With r²SCAN+U, with Eu²⁺ and U = 5 eV, we obtain for C2 Eu1 O6 Sr1 in P3m1, No. 156 a position of the lowest unoccupied 4f level (r2SCAN+U) of 12.7 eV and a highest filled 4f level in r2SCAN+U of 1.8 eV.